First-principles data

| compound | space group | theory | remark | formation energy referenced to the Cm phases of GaAlP$_{2}$ and GaAlSb$_{2}$ [meV per atom] |
|---|---|---|---|---|
| Ga3Al3Sb5P | Cm | DFT-PBE | doubtful: it includes the strain energy of another functional's geometry | 36.70 |